DFT results

| compound | symmetry | case | method | bulk modulus B [GPa] |
|---|---|---|---|---|
| thallium manganese fluoride | Pm3̄m, no. 221 | in the unit cell of KMnF₃ | PBE | 77 |
| YAgF₄ | R3̄m, no. 166 | - | SevenNet-0 (machine-learned potential) | 65 |
| In₂GaSbAs₂ | Cm, no. 8 | - | PET-OMat-S (machine-learned potential) | 46 |
| Cd₃AsBi | Cmme, no. 67 | - | PET-MAD-S 1.6 (machine-learned potential) | 37 |